Simulation summary

[optB88-vdW//rev-vdW-DF2] loss of one H atom from adsorbed SiH2Cl to the surface, forming SiHCl* and H*, on Si-terminated Mo3Si(110) (remark: not checked against measurements): ΔE_rxn (species adsorbed separately) = 0.20 eV
[HISS] SiO2 on Si0.5Ge0.5(001) strained to Si, Si dangling bond (backed by two Si and one Ge, a centre of the Pb family) near the interface, 0.9 Å into the Si0.5Ge0.5 from interface 1 (remark: one site in one model; shallow levels aren't counted): stable charge state at the VBM of Si0.5Ge0.5 = 0.00 e, q(E_F = E_CBM), Si0.5Ge0.5 = -1 e